Within r2SCAN, interstitial Si in 3C-CSi (F-43m, no. 216) (3C polytype, charge +3, Td symmetry) is found to have an average distance between the defect Si atom and 4 neighboring C atoms of 1.830 angstrom and a total spin moment m_spin of 1 Bohr magnetons.